DFT results

According to DFT-PBEsol, Al5P2As3 (Cm, no. 8) (remark: doubtful) has an electron effective mass of 0.31 mₑ.
At the DFT-PBEsol level, GeSi3 (Fmm2, no. 42) shows a cell volume per atom of 22.0 Å^3/atom.
According to WC, SnBiF (P-6m2, no. 187) has a cell volume per atom of 21.7 Å^3/atom.
According to DFT-PBEsol, In3Ga2AlAs6 (P3m1) has a formation energy of -0.24 eV/atom.
At the WC level, Li8PbO6 (R-3, no. 148) (uniaxially strained by -1.6% along [0001]) shows an electron effective mass of 0.66 mₑ.
According to PET-OMat-S (machine-learned potential), Si3Ge2Sn (Imm2) has a cell volume per atom of 23.8 Å^3/atom.
According to DFT-PBE, Nb3N5 (Cmcm) has an electron effective mass of 0.39 mₑ.
At the DFT-r2SCAN level, bcc Sn (Im-3m, no. 229) shows a D_calc of 7.310 g/cc, a mean nearest-neighbor separation of 3.272 angstrom, a lattice parameter a of 3.778 angstrom and a shortest distance between tin and a neighbouring atom of 3.272 angstrom. Experimentally, Sn (body-centred tetragonal, I41/amd) has a density of 7.28 g/cm³.
According to rev-vdW-DF2, W2Mo2Se3Te5 (Pm, no. 6) (uniaxially strained by +1.5% along [010]) has a density of states within about 0.4 eV of the Fermi energy of 0.319 states/eV per atom, an E(ε) − E(0) of 1.933 meV per atom and a longitudinal stress in uniaxial tension (+) or compression (−) of 1.377 GPa.
At the PET-OMat-S (machine-learned potential) level, Al4C2Ge (R3m) (at 16 GPa) shows a cell volume per atom of 12.7 Å^3/atom.
According to PBE+U, SrNi3Sn4O12 (Im-3) has a net spin moment of 0.30 Bohr magnetons per atom.
According to DFT (LDA), GeTe (P6_3mc, no. 186) has a total energy with respect to the NaCl-type structure of 192.2 meV per atom.
According to DFT-r2SCAN, Pb3C2Ge (P6_3mc, no. 186) (remark: doubtful: it includes the strain energy of another functional's geometry) has a formation energy of 1.15 eV/atom.
At the DFT-PBEsol level, PbHgSeTe (R3m) (at 2 GPa) shows a cell volume per atom of 26.7 Å^3/atom.
According to RPBE, SrAl2HfO6 (R32, no. 155) has a cell volume per atom of 10.7 Å^3/atom.
At the PBE+D3(BJ) level, a nanosheet of AgInI2 shows a VBM depth below vacuum of 5.57 eV.